Computed values

At the DFT (PBEsol) level, ordered Ge1.5Si1.5N4 (#5) (-1.6% biaxial strain in the (001) plane) shows a longest distance from N to its first shell of neighbours of 1.860 Å and a strain normal to the (001) plane of 0.954 %.
According to RPBE, intermetallic CaPb3 (#221) (remark: without LO-TO splitting) has a highest zone-center phonon frequency of 138 cm⁻¹.